Simulation summary

Within DFT-PBEsol, the (100) facet of NbSe4 (P4/mcc, #124) (17.6 Å film) is found to have a nearest-neighbor distance averaged over all atoms of 2.564 Å, a distance between the top and bottom atomic planes of the slab of 15.56 Å and a shortest interatomic distance of 2.493 Å.
A 2D form of InSiTe3 (P-31m, #162) (2 layers) was studied in HSE06+D3, where its nearest-neighbor distance averaged over all atoms equals 2.561 Å, its separation of the outermost nuclei along the surface normal equals 11.05 Å and its average interlayer spacing equals 7.273 Å.
The (001) facet of RhIn4 (P4/mmm, #123) (17.9 Å film) was studied in DFT-r2SCAN, where its nearest-neighbor distance averaged over all atoms equals 2.732 Å, its distance between the top and bottom atomic planes of the slab equals 14.99 Å and its shortest interatomic distance equals 2.718 Å.
Within DFT-PBEsol, the (111) facet of L12 TmAl3 (7.2 Å film) is found to have a nearest-neighbor distance averaged over all atoms of 2.876 Å, a distance between the top and bottom atomic planes of the slab of 5.107 Å and a shortest interatomic distance of 2.821 Å.
The (001) facet of Pt2Pd5 (C2/m, #12) (12.2 Å film) was studied in DFT-r2SCAN, where its nearest-neighbor distance averaged over all atoms equals 2.709 Å, its distance between the top and bottom atomic planes of the slab equals 11.12 Å and its shortest interatomic distance equals 2.669 Å.
Within DFT-PBEsol, the (010) facet of SnGe4Te5 (Cm, #8) (8.4 Å film) is found to have a nearest-neighbor distance averaged over all atoms of 2.797 Å, a distance between the top and bottom atomic planes of the slab of 6.671 Å and a shortest interatomic distance of 2.771 Å.
The (11-20) facet of TiNiAl2 (P3m1, #156) (8.4 Å film) was studied in DFT-r2SCAN, where its nearest-neighbor distance averaged over all atoms equals 2.441 Å, its distance between the top and bottom atomic planes of the slab equals 7.088 Å and its shortest interatomic distance equals 2.329 Å.
The (101) facet of ThCr2Si2-type BaRu2As2 (3.9 Å film) was studied in DFT-r2SCAN, where its nearest-neighbor distance averaged over all atoms equals 2.589 Å, its distance between the top and bottom atomic planes of the slab equals 2.849 Å and its shortest interatomic distance equals 2.345 Å.
A (100) thin film of Au5Cu (about 10 Å thick, with Li for the outermost Au) was studied in DFT-PBEsol, where its nearest-neighbor distance averaged over all atoms equals 2.587 Å, its separation of the outermost nuclei along the surface normal equals 7.611 Å and its distance from a substituent to the closest unsubstituted atom of the slab equals 2.482 Å.
The (010) facet of HgZn2Te3 (Imm2, #44) (6.6 Å film) was studied in DFT-HSE06, where its nearest-neighbor distance averaged over all atoms equals 2.649 Å, its distance between the top and bottom atomic planes of the slab equals 4.958 Å and its shortest interatomic distance equals 2.611 Å.
The (001) facet of NiV2S4 (C2/m, #12) (5.2 Å film) was studied in DFT-PBEsol, where its nearest-neighbor distance averaged over all atoms equals 2.148 Å, its distance between the top and bottom atomic planes of the slab equals 4.620 Å and its shortest interatomic distance equals 2.084 Å.
Within DFT-r2SCAN, the (110) facet of ScTiPd2 (P4/mmm, #123) (8.9 Å film) is found to have a nearest-neighbor distance averaged over all atoms of 2.648 Å, a distance between the top and bottom atomic planes of the slab of 6.915 Å and a shortest interatomic distance of 2.545 Å.